AuCuPtMg in Pmmm | r2SCAN | quadrupole coupling size (Au): 290 MHz | highest NQR line (Au): 150 MHz
IrRu2Ba3O9 in R-3m | r2SCAN | quadrupole coupling size (Ir): 402 MHz | highest NQR line (Ir): 201 MHz
HfOsAs in P-62m | r2SCAN | quadrupole coupling size (Os): 50.1 MHz | highest NQR line (Os): 27.4 MHz
Au3Bi4O12 in Im-3 | r2SCAN | quadrupole coupling size (Au): 198 MHz | highest NQR line (Au): 99.7 MHz